Calculations on Cs2LaUSe4 (P2/m) with HSE06 yield a calculated smallest direct gap of 0.94 eV.
With r2SCAN, we obtain for Cr3Si-type Ti3Hg a mean Bader effective charge QB of Ti of 0.73 e and a mean Bader effective charge QB of Hg of -2.18 e.
Calculations on Mn3InC (Pm-3m) with r2SCAN with spin–orbit coupling yield a magnetocrystalline anisotropy energy per unit volume of -1.52 MJ/m³ and a magnetocrystalline energy of -0.22 meV per magnetic atom.
Calculations on Ba2Ag3Zn2 (C2/m) with r2SCAN yield a Ba 5p electron count per atom (filled states) of 6.0, an occupied Ba 5p band center relative to the Fermi level of -14.09 eV, an Ag 4d electron count per atom (filled states) of 9.9, an occupied Ag 4d band center relative to the Fermi level of -4.91 eV, a Zn 3d electron count per atom (filled states) of 10 and an occupied Zn 3d band center relative to the Fermi level of -7.49 eV.
With r2SCAN, we obtain for Ba3Sc2O7 (I4/mmm) a modulus of elasticity in shear of 45.8 GPa, a Young's modulus of 120 GPa, a ν of 0.31, a density of 5.39 g cm⁻³, a hydrostatic bulk modulus of 107 GPa and a universal elastic anisotropy index of 0.46.
With r2SCAN, we obtain for HoY4N5 (I4/mmm) a me* (DOS) of 0.62 mₑ, an effective density of states in the conduction band at 300 K of 1.2e+19 per cm³, an energy of the next conduction band above the lowest one of 0.24 eV, an effective mass of holes of 0.51 mₑ, a mh* (DOS) of 1.3 mₑ and an effective DOS Nv (T = 300 K) of 3.5e+19 per cm³.
With r2SCAN, we obtain for AsP3O9 (Cc) a distance to the convex hull of 12 meV per atom, a cohesion energy of 4.96 eV/atom and a density of 3.12 g cm⁻³.
Calculations on KNa2YBr6 (R3) with r2SCAN with spin–orbit coupling yield a r2SCAN+SOC band gap of 4.86 eV.